DFT (r2SCAN) predicts that an O vacancy in amorphous Ga-Zn oxide (Ga:Zn = 1:5) (mean over O sites bonded to 4 Zn) (remark: a learned potential made the glass; not checked against measurements) has a ΔE_site relative to the average oxygen site (charge +2) of -0.13 eV. DFT (r2SCAN) predicts that a-InGaZnO4 (cooled at 3 K/ps) with interstitial H (mean over O sites whose first shell is 2 In + 2 Zn) (remark: a learned potential made the glass; not checked against measurements) has a ΔE_site relative to the average oxygen site (charge +1) of -0.05 eV.